First-principles data

ordered ScAgTiSe3.5S0.5 (Cm, No. 8) was studied in PET-OMAD-S (machine-learned potential), where its bulk modulus B equals 68 GPa.